Ca2PdCuP2 (space group No. 187), Ag dopant on a Pd site (AgPd), substitution level 1/4; HSE06 (remark: doubtful: it includes the strain energy of another functional's geometry); substitution energy 1.1 eV
Pd5AgP (space group No. 123), Cd dopant on an Ag site (CdAg), substitution level 1/4; r2SCAN; substitution energy -1.1 eV
Sr3Zn2Al7 (space group No. 12), neutral Al monovacancy (VAl) (7-fold site), pure-element reservoirs, 36-atom supercell; r2SCAN; formation energy E_f 1.3 eV
Sc3ZrGa12 (space group No. 123), neutral Ga monovacancy (VGa) (site 3 of 5), periodic cell with 32 atoms; r2SCAN; near-Fermi-level density of states (DOS, window half-width ≈ 0.4 eV) 0.341 states/eV per atom
Ga4AlAs5 (space group Cm); LDA; CBM effective mass 0.04 m_e
TiPd2In(10-10) (space group No. 194), t_film = 7.6 Å; PBEsol; workfunction 4.6 eV
BaRhO6I (space group No. 149), neutral H interstitial (H(i)), periodic cell with 27 atoms; LDA; net magnetic moment of the simulation cell (spin only) 1 μB; maximum site-projected spin moment 0.158 μB
Ga2NAs (space group No. 160); r2SCAN; near-Fermi-level density of states (DOS, window half-width ≈ 0.2 eV) 0.109 states/eV per atom
ZnInAsSe (space group No. 160); HSE06; computed direct band gap 0.947 eV; direction-averaged hole mass m_h (harmonic mean) 0.163 m_e
SrPdPt2O6 (space group No. 65), Bi dopant on a Pd site (BiPd), substitution level 1/4; PBEsol; near-Fermi-level density of states (DOS, window half-width ≈ 0.4 eV) 0.229 states/eV per atom
VAu3(110) (space group No. 129), t_film = 8.8 Å; PET-OMat-S (machine-learned potential); surface energy γ 1.1 J m⁻²
Ba8SiGeBr8 (space group No. 2); PET-OMAD-S (machine-learned potential); bulk elastic modulus 12 GPa